Simulation summary

r2SCAN+rVV10 predicts that Cu2Cd3Cl8 in C2/m, no. 12 has a hole mass (along b) of 3.6 m_e and a hole mass (at 3° from c) of 6.4 m_e.
r2SCAN+rVV10 gives Cs2VSe3 in Cmcm, no. 63 a hole mass (along c) of 5.0 m_e.
r2SCAN+U gives CsRb2V3F12 in P-1 a hole mass (at 16° from a) of 38 m_e.
r2SCAN+rVV10 predicts that BaSnH2Cl8 in P-1, no. 2 has a hole mass (at 10° from [1−10]) of 1.7 m_e, a hole mass (at 14° from [110]) of 3.8 m_e and a hole mass (at 4° from the normal to the ab plane) of 21 m_e.
r²SCAN predicts that RbBiHgF6 in P312, no. 149 has a hole mass (in the ab plane) of 6.3 m_e.
r2SCAN+rVV10 gives Er4OsBr4 in C2/c, no. 15 a hole mass (along c) of 0.60 m_e.
r2SCAN+rVV10 gives C12H12AgK5N2O22S4 in P-1, no. 2 a hole mass (at 19° from the normal to the ab plane) of 13 m_e and a hole mass (at 31° from the normal to the bc plane) of 40 m_e.
r²SCAN predicts that CaAl2TiO6 in C2/c, no. 15 has a hole mass (at 8° from c) of 6.0 m_e, a hole mass (at 8° from the normal to the bc plane) of 11 m_e and a hole mass (along b) of 27 m_e.
r²SCAN predicts that Ba4YCuW2O12 in P4/mmm has a hole mass (in the ab plane) of 1.2 m_e and a hole mass (along c) of 11 m_e.
r2SCAN+rVV10 gives RbErP2Se7 in C2, no. 5 a hole mass (at 4° from [101]) of 0.60 m_e, a hole mass (along b) of 2.1 m_e and a hole mass (at 13° from [10−1]) of 11 m_e.
r2SCAN+rVV10 gives Be(IO3)2 in C2/c, no. 15 a hole mass (at 21° from [101]) of 2.1 m_e, a hole mass (at 16° from [10−1]) of 2.6 m_e and a hole mass (along b) of 7.6 m_e.
r2SCAN+rVV10 gives C5H12ClN3O2 in P21 a hole mass (along b) of 3.2 m_e and a hole mass (at 2° from c) of 22 m_e.
r2SCAN+rVV10 gives C7H9BrCuN in C2/c, no. 15 a hole mass (along c) of 2.7 m_e.
r²SCAN gives Al5P3S3 in Pmm2, no. 25 a hole mass (along a) of 0.52 m_e and a hole mass (along c) of 14 m_e.
r²SCAN predicts that Na2SnO3 in C2/m, no. 12 has a hole mass (along a) of 7.6 m_e, a hole mass (along b) of 12 m_e and a hole mass (normal to the ab plane) of 13 m_e.
r²SCAN gives SiC in P42/mnm, no. 136 a hole mass (in the ab plane) of 0.47 m_e and a hole mass (along c) of 1.8 m_e. As measured, SiC (4H, P63mc) has a hole mass of 0.66 m_e (in the basal plane, 298 K) and a hole mass of 1.75 m_e (along c, 298 K).